Computed values

amorphous phase of In-Ga-Zn-O with 1:3:6 cation stoichiometry, O atom (bonded to 2 Ga and 1 Zn; 2.61 Å from the defect) at an O vacancy (charge +2; the missing O was bonded to 2 Ga and 1 Zn; nearest metals Ga at 2.0 Å, Zn at 2.5 Å, Zn at 3.1 Å, Ga at 3.2 Å and Zn at 3.4 Å) | r²SCAN (remark: not checked against measurements; a learned potential made the glass; includes a lasting rearrangement of the glass; without the cell's charged background, about 0.2 eV higher per unit of positive charge; with the core hole its sign may differ) | initial-state ΔBE(O 1s) vs. the O mean in the defect-free film 0.61 eV | O 1s binding energy shift in the initial-state approximation, relative to the same atom without the defect 0.43 eV
a (111) superlattice of perovskite BaTiO3 and CaTiO3, 1 and 1 cation planes in turn, stress-free, space group R3 | HSE06 on r2SCAN+rVV10 geometries (remark: not checked against measurements) | calculated energy band gap 4.1 eV
splitting of surface-bound AlCl3 into surface-bound AlCl2 and Cl on the Al/Co-terminated (110) face of CoAl already carrying 3.3 CH2CHCH2 adsorbates per square nanometer, 0.91 nm² surface supercell | r2SCAN+rVV10//rev-vdW-DF2 (remark: the same calculation in rev-vdW-DF2 missed its lab check on clean surfaces' barriers; the barrier may be too high, as the path starts above the reactants' lowest state; the saddle has no imaginary mode on a rigid slab; the layer rearranges into a higher form than its reference, and a lower one may exist; the slab's lower magnetic state isn't used) | reaction barrier measured from the adsorbed reactant 0.66 eV | transition-state level on the energy profile, with the gas-phase reactant as zero -2.03 eV
the gas-phase ion-pair formation e⁻ + MnCp(CO)2(CNMe) → MnCp(CO)2⁺ + CNMe⁻ (as loosely held pieces) + e⁻, CNMe: methyl isocyanide | PBE0-D3(BJ)//ωB97X-D3(BJ) (remark: not checked against measurements; the double hybrid and the other functionals disagree; a ground state's spin is unsure) | thermodynamic threshold energy at 0 K 9.03 eV
Re_5 cluster supported on a WS2 monolayer, lowest-energy structure found, unreacted with the surface | rev-vdW-DF2 (remark: the same calculation in r2SCAN+rVV10 missed its lab check) | formation energy per atom relative to the bulk metal 3.39 eV | cohesive energy per atom of the adsorbed cluster, including its bonding to the surface, vs. free atoms (positive = bound) 4.69 eV
monoclinic Ga2O3, complex formed by Li replacing Ga and Zr replacing Ga, ground-state configuration in each charge state | HSE06 (remark: its two charges lie on unlike sites or axes; not checked against measurements) | charge-state transition level (0/1−) referenced to the VBM 1.19 eV | rate of change with pressure of ET − EV for the (0/-1) level 14 meV/GPa | shift per unit pressure of the (0/-1) trap depth measured from the conduction band edge, EC − ET 32 meV/GPa
surface reaction Mo((CH3)3CN)2(N(CH3)2)2* -> Mo(CH3C(CH2)(CH3)N)((CH3)3CN)(N(CH3)2)2* + H* on NH/Mo(321) at 9.0 NH per nm², 1.67 nm² surface supercell | optB88-vdW//rev-vdW-DF2 (remark: the same calculation in rev-vdW-DF2 missed its lab check on clean surfaces' barriers; the layer rearranges into a higher form than its reference, and a lower one may exist; it may split as it lands; the barrier may be far too high, as the path may not begin at the reactant's lowest pose; the search may have missed a lower arrangement of the layer) | reaction barrier measured from the adsorbed reactant 2.30 eV
hydroxylated monoclinic HfO2(-111), with 2.3 terminal OH, 2.3 bridging OH and 2.3 H2O per nm², N atom (in C8H25N4Sn; bonded to 2 C and Sn; one of 2 alike) of reacted Sn(NMe2)4 (turned into C8H25N4Sn (with H from the slab, on Hf and O)), coverage 0.76 per nm² | PBEsol ΔSCF on r2SCAN+rVV10 geometries (remark: not checked against measurements; other products may be lower) | N 1s binding energy shift with respect to N bound to 2 C and one Sn in gas-phase TDMASn -0.90 eV